DFT results

Crystal & Symmetry & Case & Functional & Result \\
\hline
ordered Sn0.5Ge0.5S1.5Se0.5 & P1, no. 1 & under biaxial strain of +3% in the (001) plane & PBEsol & CBM effective mass 0.31 m0 \\
ordered Hf0.25Zr0.5Ti0.25O2 & P-4m2, no. 115 & - & PBEsol & cell parameter a 3.529 angstrom; lattice parameter c 10.29 angstrom; density 6.954 g/cc; nearest-neighbor distance averaged over all atoms 2.026 angstrom \\
InGaBSb3 & Cm, no. 8 & - & PBE & volume 27.5 Å3/atom \\
TiZr2S6 & - & sheet, +2.4% uniaxial strain in its plane, at right angles to a shortest lattice vector & r2SCAN & valence band maximum below the vacuum level 6.49 eV \\